Simulation summary

We ran r²SCAN on Ga4Mg3O9 (space group C2/m) and found that its m_e* is 0.33 m_0.
When ZnSeO4 (space group Pnma) is calculated with r2SCAN+rVV10, the m_e* is 0.44 m_0.
When Ga2S3 (space group Imm2) is calculated with r2SCAN+rVV10, without spin-orbit coupling, over all directions, the m_e* is 0.49 m_0.
When TaBiLa2O7 (space group Cmcm) is calculated with r2SCAN+rVV10, the m_e* is 0.67 m_0.